Hg₂Mo₃I₇Br [P1̄, no. 2] by HSE06 hybrid DFT → calculated electronic band gap 2.32 eV
ordered InAs₀.₅P₀.₅ [I4̄2d, no. 122] by r2SCAN+rVV10 → crystallographic density Dx 5.21 g cm⁻³, E_hull (compound itself excluded from the hull) 2 meV atom⁻¹, energy of cohesion 3.33 eV/atom
Mn₂GaO₆ [P4₂/mnm, no. 136], neutral point defect v_O by r2SCAN meta-GGA → net magnetic moment of the vacancy supercell relative to the pristine supercell 0.77 μB
Tc3C2 [P63/mmc] by r2SCAN meta-GGA → crystallographic density Dx 9.89 g cm⁻³, E_hull (compound itself excluded from the hull) 35 meV atom⁻¹, energy of cohesion 6.84 eV/atom, DOS at EF 0.32 per eV per atom
Ba₅Ag₆C₃₂ [P2/m, no. 10] by r2SCAN meta-GGA → compression modulus 91 GPa
TlInO₂(OH)₂ [P2₁/c, no. 14] by HSE06+D3 → magnetization M 0.00 μB/atom
Bi6WO12 [R-3] by r2SCAN+rVV10 → magnetization M 0.00 μB/atom
BiO [R3̄m, no. 166] by HSE06 hybrid DFT → calculated Eg (direct) 0.61 eV
La7BiTi8Sb8O48 [P312], (0001) surface by r2SCAN meta-GGA → E_surf 1.27 J/m2
FeCo₃ [Fm3̄m, no. 225] by r2SCAN meta-GGA → maximum local magnetic moment 2.94 μB, magnetization 2.24 T, magnitude of the spin polarization at the Fermi level 71 %, energy of the lowest non-ferromagnetic order relative to the ferromagnetic state 290 meV per magnetic atom
Ba₂BiNbO₆ [Cmc2₁, no. 36], element: O, temperature: 1200, vacancies: 2 by PET-MAD corrected by LAK, by classical dynamics → log10 of the O tracer diffusion coefficient (or its upper bound) at 1200 K with 2% O vacancies, from MD with a DFT-corrected potential -5.96 cm²/s, log₁₀ σ_O (ionic, 1200 K, 2% of O sites vacant, MD with DFT-corrected potential, value or upper limit) -0.39 S/cm, O diffusion activation energy Ea (2% of O sites vacant, MD with a DFT-corrected MLIP) 0.55 eV
Ba3Sr4Ge13 [Cmcm] by r2SCAN meta-GGA → crystallographic density Dx 5.24 g cm⁻³, energy of cohesion 3.74 eV/atom, DOS at EF 0.396 per eV per atom